Simulation summary

monoclinic hafnium dioxide (space group P2<sub>1</sub>/c), La<sub>Hf</sub>–Li<sub>i</sub> pair / HSE06 hybrid DFT (remark: the host may rearrange around La_Hf(+1)) / pair binding energy (energy cost of separating the pair) for La<sub>Hf</sub><sup>+1</sup> + Li<sub>i</sub><sup>+1</sup> -> (La<sub>Hf</sub>-Li<sub>i</sub>)<sup>+2</sup> 0.06 eV
4H-SiC (space group P63mc), Ge on Si's site next to interstitial H / r2SCAN meta-GGA / pair binding energy (energy cost of separating the pair) for Ge<sub>Si</sub><sup>0</sup> + H<sub>i</sub><sup>+1</sup> -> (Ge<sub>Si</sub>-H<sub>i</sub>)<sup>+1</sup> 0.02 eV / pair binding energy (energy cost of separating the pair) for Ge<sub>Si</sub><sup>0</sup> + H<sub>i</sub><sup>-1</sup> -> (Ge<sub>Si</sub>-H<sub>i</sub>)<sup>-1</sup> -0.03 eV
ZnTe (zinc telluride) (space group F-43m), P<sub>Te</sub>–P<sub>Te</sub> pair / HSE06 hybrid DFT / pair binding energy (energy cost of separating the pair) for P<sub>Te</sub><sup>-1</sup> + P<sub>Te</sub><sup>-1</sup> + 3 h⁺ -> (P<sub>Te</sub>-P<sub>Te</sub>)<sup>+1</sup> 0.29 eV / pair binding energy (energy cost of separating the pair) for P<sub>Te</sub><sup>-1</sup> + P<sub>Te</sub><sup>-1</sup> + 2 h⁺ -> (P<sub>Te</sub>-P<sub>Te</sub>)<sup>0</sup> 0.11 eV / pair binding energy (energy cost of separating the pair) for P<sub>Te</sub><sup>-1</sup> + P<sub>Te</sub><sup>-1</sup> -> (P<sub>Te</sub>-P<sub>Te</sub>)<sup>-2</sup> -0.36 eV
wurtzite zinc(II) oxide (space group P6<sub>3</sub>mc), Mg<sub>Zn</sub>–S<sub>O</sub> pair / r2SCAN meta-GGA / pair binding energy (energy cost of separating the pair) for Mg<sub>Zn</sub><sup>0</sup> + S<sub>O</sub><sup>0</sup> -> (Mg<sub>Zn</sub>-S<sub>O</sub>)<sup>0</sup> -0.32 eV
HfSiO<sub>4</sub> (hafnium orthosilicate) (space group I4<sub>1</sub>/amd), N<sub>O</sub>–Si<sub>Hf</sub> pair / HSE06 hybrid DFT (remark: N_O–Si_Hf(+5) may not be converged; N_O(+5) may not be converged; the host may rearrange around N_O(+5)) / pair binding energy (energy cost of separating the pair) for N<sub>O</sub><sup>+5</sup> + Si<sub>Hf</sub><sup>0</sup> -> (N<sub>O</sub>-Si<sub>Hf</sub>)<sup>+5</sup> 3.34 eV
molybdenite (molybdenum(IV) sulfide) (space group P6<sub>3</sub>/mmc), Nb<sub>Mo</sub>–Se<sub>S</sub> pair / HSE06 hybrid DFT / pair binding energy (energy cost of separating the pair) for Nb<sub>Mo</sub><sup>-1</sup> + Se<sub>S</sub><sup>0</sup> -> (Nb<sub>Mo</sub>-Se<sub>S</sub>)<sup>-1</sup> -0.04 eV
B3 aluminium arsenide, H<sub>i</sub>–H<sub>i</sub> pair / r2SCAN meta-GGA / pair binding energy (energy cost of separating the pair) for H<sub>i</sub><sup>-1</sup> + H<sub>i</sub><sup>+1</sup> -> (H<sub>i</sub>-H<sub>i</sub>)<sup>0</sup> 1.93 eV
alpha-quartz silicon dioxide, Hf<sub>Si</sub>–O<sub>i</sub> pair / HSE06 hybrid DFT / pair binding energy (energy cost of separating the pair) for E<sub>F</sub> at the VBM 1.79 eV / pair binding energy (energy cost of separating the pair) for E<sub>F</sub> at midgap 0.66 eV / pair binding energy (energy cost of separating the pair) for E<sub>F</sub> at the CBM 1.11 eV / pair binding energy (energy cost of separating the pair) for neutral pair from neutral constituents 0.32 eV
β-Ga2O3 (space group C2/m), Be on Ga's site next to Zn on Ga's site / r2SCAN meta-GGA / pair binding energy (energy cost of separating the pair) for Be<sub>Ga</sub><sup>0</sup> + Zn<sub>Ga</sub><sup>0</sup> -> (Be<sub>Ga</sub>-Zn<sub>Ga</sub>)<sup>0</sup> 0.28 eV / pair binding energy (energy cost of separating the pair) for Be<sub>Ga</sub><sup>0</sup> + Zn<sub>Ga</sub><sup>-1</sup> -> (Be<sub>Ga</sub>-Zn<sub>Ga</sub>)<sup>-1</sup> 0.28 eV / pair binding energy (energy cost of separating the pair) for Be<sub>Ga</sub><sup>-1</sup> + Zn<sub>Ga</sub><sup>-1</sup> -> (Be<sub>Ga</sub>-Zn<sub>Ga</sub>)<sup>-2</sup> -0.33 eV
ZB gallium(III) arsenide, B<sub>Ga</sub>–V<sub>As</sub> pair / HSE06 hybrid DFT (remark: the host may rearrange around B_Ga–v_As(-1); B_Ga–v_As can rearrange into a lower defect; v_As can rearrange into a lower defect) / pair binding energy (energy cost of separating the pair) for B<sub>Ga</sub><sup>0</sup> + V<sub>As</sub><sup>-1</sup> -> (B<sub>Ga</sub>-V<sub>As</sub>)<sup>-1</sup> -0.29 eV
c-indium sesquioxide, C<sub>O</sub>–Mo<sub>In</sub> pair / PBE0 (remark: the host may rearrange around C_O–Mo_In(+8); C_O–Mo_In(+8) may not be converged; C_O(+5) may not be converged; a level of C_O–Mo_In may be missing) / pair binding energy (energy cost of separating the pair) for C<sub>O</sub><sup>+5</sup> + Mo<sub>In</sub><sup>+3</sup> -> (C<sub>O</sub>-Mo<sub>In</sub>)<sup>+8</sup> -4.44 eV
ordered Hf<sub>0.5</sub>Zr<sub>0.5</sub>O<sub>2</sub> (space group Pc), La<sub>Zr</sub>–W<sub>Hf</sub> pair, ordered mixed crystal / HSE06 hybrid DFT (remark: La_Zr–W_Hf(-7) may not be converged; some electrons of La_Zr–W_Hf(-7) may be the host's own; the host may rearrange around La_Zr–W_Hf(-7); some electrons of W_Hf(-6) may be the host's own; W_Hf(-6) may not be converged; the host may rearrange around W_Hf(-6)) / pair binding energy (energy cost of separating the pair) for E<sub>F</sub> at the CBM -0.25 eV
wurtzite BeO (space group P63mc), B on Be's site next to Li on Be's site / HSE06 hybrid DFT / pair binding energy (energy cost of separating the pair) for B<sub>Be</sub><sup>+1</sup> + Li<sub>Be</sub><sup>0</sup> -> (B<sub>Be</sub>-Li<sub>Be</sub>)<sup>+1</sup> 0.26 eV / pair binding energy (energy cost of separating the pair) for B<sub>Be</sub><sup>+1</sup> + Li<sub>Be</sub><sup>-1</sup> -> (B<sub>Be</sub>-Li<sub>Be</sub>)<sup>0</sup> 0.83 eV / pair binding energy (energy cost of separating the pair) for B<sub>Be</sub><sup>-1</sup> + Li<sub>Be</sub><sup>-1</sup> -> (B<sub>Be</sub>-Li<sub>Be</sub>)<sup>-2</sup> -0.21 eV
C (carbon) (space group Fd-3m), B<sub>C</sub>–C<sub>i</sub> pair / HSE06 hybrid DFT / pair binding energy (energy cost of separating the pair) for B<sub>C</sub><sup>-1</sup> + C<sub>i</sub><sup>+1</sup> + h⁺ -> (B<sub>C</sub>-C<sub>i</sub>)<sup>+1</sup> 2.84 eV / pair binding energy (energy cost of separating the pair) for B<sub>C</sub><sup>-1</sup> + C<sub>i</sub><sup>+1</sup> -> (B<sub>C</sub>-C<sub>i</sub>)<sup>0</sup> 1.64 eV / pair binding energy (energy cost of separating the pair) for B<sub>C</sub><sup>-1</sup> + C<sub>i</sub><sup>0</sup> -> (B<sub>C</sub>-C<sub>i</sub>)<sup>-1</sup> 0.35 eV / pair binding energy (energy cost of separating the pair) for B<sub>C</sub><sup>-1</sup> + C<sub>i</sub><sup>-1</sup> -> (B<sub>C</sub>-C<sub>i</sub>)<sup>-2</sup> -0.50 eV
m-zirconium oxide, F<sub>O</sub>–Sr<sub>Zr</sub> pair / PBE0 (remark: the host may rearrange around F_O–Sr_Zr(+1); the host may rearrange around Sr_Zr(0)) / pair binding energy (energy cost of separating the pair) for F<sub>O</sub><sup>+1</sup> + Sr<sub>Zr</sub><sup>0</sup> -> (F<sub>O</sub>-Sr<sub>Zr</sub>)<sup>+1</sup> 0.50 eV
rutile SnO2 (space group P42/mnm), Ga on Sn's site next to Zn on Sn's site / HSE06 hybrid DFT / pair binding energy (energy cost of separating the pair) for E<sub>F</sub> at the CBM -0.72 eV
rock-salt magnesia, V<sub>O</sub>–H<sub>i</sub> pair / PBE0 / pair binding energy (energy cost of separating the pair) for V<sub>O</sub><sup>+2</sup> + H<sub>i</sub><sup>+1</sup> -> (V<sub>O</sub>-H<sub>i</sub>)<sup>+3</sup> -0.75 eV
InGaZnO4 (space group P2/m), Al on Ga's site next to Sn on Ga's site, an ordered alloy / HSE06 hybrid DFT / pair binding energy (energy cost of separating the pair) for E<sub>F</sub> at the VBM 0.02 eV / pair binding energy (energy cost of separating the pair) for E<sub>F</sub> at midgap 0.02 eV / pair binding energy (energy cost of separating the pair) for E<sub>F</sub> at the CBM 0.02 eV / pair binding energy (energy cost of separating the pair) for neutral pair from neutral constituents 0.02 eV
diamond cubic elemental silicon (space group Fd-3m), B<sub>Si</sub>–Sb<sub>Si</sub> pair / HSE06 hybrid DFT / pair binding energy (energy cost of separating the pair) for E<sub>F</sub> at the VBM 0.56 eV / pair binding energy (energy cost of separating the pair) for E<sub>F</sub> at midgap 0.56 eV / pair binding energy (energy cost of separating the pair) for E<sub>F</sub> at the CBM 0.56 eV / pair binding energy (energy cost of separating the pair) for neutral pair from neutral constituents 1.71 eV
α-aluminium oxide, F<sub>O</sub>–Hf<sub>Al</sub> pair / HSE06 hybrid DFT / pair binding energy (energy cost of separating the pair) for E<sub>F</sub> at the VBM -0.57 eV / pair binding energy (energy cost of separating the pair) for E<sub>F</sub> at midgap -0.57 eV / pair binding energy (energy cost of separating the pair) for neutral pair from neutral constituents 1.93 eV
α-germanium, V<sub>Ge</sub>–F<sub>i</sub> pair / HSE06 hybrid DFT / pair binding energy (energy cost of separating the pair) for E<sub>F</sub> at the VBM 1.71 eV / pair binding energy (energy cost of separating the pair) for E<sub>F</sub> at midgap 1.34 eV / pair binding energy (energy cost of separating the pair) for E<sub>F</sub> at the CBM 0.61 eV / pair binding energy (energy cost of separating the pair) for neutral pair from neutral constituents 1.90 eV
2H-aluminium nitride, Be<sub>Al</sub>–Ca<sub>Al</sub> pair / HSE06 hybrid DFT / pair binding energy (energy cost of separating the pair) for E<sub>F</sub> at midgap -0.42 eV / pair binding energy (energy cost of separating the pair) for E<sub>F</sub> at the CBM -0.42 eV / pair binding energy (energy cost of separating the pair) for neutral pair from neutral constituents 0.73 eV
alpha-quartz germanium oxide, F<sub>O</sub>–F<sub>O</sub> pair / PBE0 / pair binding energy (energy cost of separating the pair) for F<sub>O</sub><sup>+1</sup> + F<sub>O</sub><sup>+1</sup> -> (F<sub>O</sub>-F<sub>O</sub>)<sup>+2</sup> -0.36 eV / pair binding energy (energy cost of separating the pair) for F<sub>O</sub><sup>-1</sup> + F<sub>O</sub><sup>+1</sup> -> (F<sub>O</sub>-F<sub>O</sub>)<sup>0</sup> 1.86 eV / pair binding energy (energy cost of separating the pair) for F<sub>O</sub><sup>-1</sup> + F<sub>O</sub><sup>-1</sup> -> (F<sub>O</sub>-F<sub>O</sub>)<sup>-2</sup> -0.38 eV
wurtzite gallium(III) nitride (space group P6<sub>3</sub>mc), Zn<sub>Ga</sub>–V<sub>Ga</sub> pair / r2SCAN meta-GGA (remark: Zn_Ga–v_Ga can rearrange into a lower defect) / pair binding energy (energy cost of separating the pair) for Zn<sub>Ga</sub><sup>-1</sup> + V<sub>Ga</sub><sup>0</sup> -> (Zn<sub>Ga</sub>-V<sub>Ga</sub>)<sup>-1</sup> 0.06 eV / pair binding energy (energy cost of separating the pair) for Zn<sub>Ga</sub><sup>-1</sup> + V<sub>Ga</sub><sup>-1</sup> -> (Zn<sub>Ga</sub>-V<sub>Ga</sub>)<sup>-2</sup> -0.20 eV / pair binding energy (energy cost of separating the pair) for Zn<sub>Ga</sub><sup>-1</sup> + V<sub>Ga</sub><sup>-2</sup> -> (Zn<sub>Ga</sub>-V<sub>Ga</sub>)<sup>-3</sup> -0.56 eV